Simulation summary

Formula  System  Method  Remark  Result
interstitial H near the interface of pseudomorphic In0.5Ga0.5As on InP(001)  8.9 Å into the In0.5Ga0.5As from interface 1, bonded to 1 As at charge +1, bonded to 1 Ga at charge -1  HSE06  one site in one model; one charge is only metastable; this method missed its lab check  thermodynamic charge transition level ε(+1/0) referenced to the In<sub>0.5</sub>Ga<sub>0.5</sub>As valence band maximum 1.09 eV; (+1/0) charge transition level below the CBM of In<sub>0.5</sub>Ga<sub>0.5</sub>As -0.58 eV; thermodynamic charge transition level ε(+1/0) referenced to the InP valence band maximum 1.56 eV; (+1/0) charge transition level below the CBM of InP -0.24 eV; thermodynamic charge transition level ε(+1/-1) referenced to the In<sub>0.5</sub>Ga<sub>0.5</sub>As valence band maximum 0.76 eV; (+1/-1) charge transition level below the CBM of In<sub>0.5</sub>Ga<sub>0.5</sub>As -0.24 eV
O vacancy decorated with 2 H near the interface of Al<sub>2</sub>O<sub>3</sub> on an As-terminated In<sub>0.5</sub>Ga<sub>0.5</sub>As(001) substrate  1.0 Å into the amorphous Al2O3 from interface 1, the upper As-terminated (001) face of In0.5Ga0.5As against Al2O3  HSE06  one site in one model; one charge is only metastable; the glass itself may hold the carrier; includes a wider rearrangement of the stack; this method missed its lab check  thermodynamic charge transition level ε(0/-1) referenced to the In<sub>0.5</sub>Ga<sub>0.5</sub>As valence band maximum 1.31 eV; thermodynamic charge transition level ε(0/-2) referenced to the In<sub>0.5</sub>Ga<sub>0.5</sub>As valence band maximum 0.78 eV